[r²SCAN+U] CoPtCrO₆ (C2/c, no. 15): nearest-neighbour bond length d(Cr–O) = 1.90 Å, nearest-neighbour bond length d(Pt–O) = 1.97 Å, nearest-neighbour bond length d(Co–O) = 2.00 Å
[r²SCAN] Pt₂SbS₄ (I4₁/a, no. 88): nearest-neighbour bond length d(Pt–S) = 2.30 Å, nearest-neighbour bond length d(Sb–S) = 2.77 Å
[r²SCAN+rVV10] Rb₂PbHfS₄ (C2/c, no. 15): nearest-neighbour bond length d(Hf–S) = 2.50 Å, nearest-neighbour bond length d(Pb–S) = 2.92 Å, nearest-neighbour bond length d(Rb–S) = 3.24 Å
[r²SCAN] Ca₂PtGa₃ (Cm, no. 8): nearest-neighbour bond length d(Pt–Ga) = 2.55 Å, d_NN(Ga–Ga) = 2.61 Å, nearest-neighbour bond length d(Ca–Ga) = 3.04 Å, nearest-neighbour bond length d(Ca–Pt) = 3.07 Å
[r²SCAN] Ca3Pd4Sb2 (C2/m): nearest-neighbour bond length d(Pd–Sb) = 2.68 Å, d_NN(Pd–Pd) = 2.71 Å, nearest-neighbour bond length d(Ca–Pd) = 2.90 Å
[r²SCAN] La₂CoNiSi₄ (Amm2, no. 38): nearest-neighbour bond length d(Co–Si) = 2.31 Å, nearest-neighbour bond length d(Ni–Si) = 2.33 Å, nearest-neighbour bond length d(La–Si) = 3.11 Å
[r²SCAN] Tb₂Ni₃Si₅ (Ibam, no. 72): nearest-neighbour bond length d(Ni–Si) = 2.28 Å, nearest-neighbour bond length d(Tb–Si) = 2.86 Å
[r²SCAN] Y₂Pd₂Zn₃ (C2/m, no. 12): nearest-neighbour bond length d(Pd–Zn) = 2.62 Å, nearest-neighbour bond length d(Y–Pd) = 2.83 Å